Simulation summary

## clean a-HfO₂ surface, (cyclopentadienyl)tris(dimethylamido)hafnium adsorbed, 1.19 nm² cell
rev-vdW-DF2//r²SCAN+rVV10 results
remark: this method missed its lab check on desorption; crowded by its periodic images; one patch of a glass that a learned potential made
adsorption energy for molecular (undissociated) adsorption, negative if favourable: -2.55 eV